Simulation summary

Rh adatom on Cu(111)
functional: DFT-PBEsol
remark: the same calculation in r2SCAN+rVV10 missed its lab check on metal adatoms; functionals disagree on its spin
energy change on adsorbing an isolated atom on the surface (negative if bound): -4.182 eV